Calculated properties

compound & system & functional & remark & aluminum 2p3/2 ionisation energy referred to the adsorbate-free surface's vacuum level after calibration against a single measured line [eV] \\
\hline
hydroxylated α-Al2O3(0001) (15.3 bridging OH/nm²) & Al atom (bonded to 3 C, and to O of the surface) of intact adsorbed AlMe3, θ = 0.73 nm⁻² & HSE06 ΔSCF on r2SCAN+rVV10 geometries & its lab check passed, but had no case like this; its calibration, in a metal, may not carry over & 76.80 \\